First-principles data

We ran GGA-PBEsol on Pd6CoIn2 in No. 12 and found that its mean distance from the Co site to its 14 nearest neighbours is 2.885 Å.